First-principles data

At the r2SCAN+D4 level, SiH2Br2 (Cmc21, no. 36) shows a calculated min. direct gap of 5.31 eV.
At the HSEsol level, K2SbCl6 (P-1, no. 2) shows a calculated min. direct gap of 1.22 eV, a calculated band gap including spin-orbit coupling of 1.08 eV, a mass per unit volume of 2.54 g/cm3 and an E_hull (compound itself excluded from the hull) of 13 meV/atom.